compound & space group & case & functional & EA [eV] \\
\hline
hexagonal KCuTe & P6$_{3}$/mmc, #194 & (11-20) surface plane, 6.6 Å thick layer & HSE12s & 2.30 \\
trigonal GaAlPAs & P3m1, #156 & (11-20) surface plane, 3.9 Å thick layer & TASK & 3.09 \\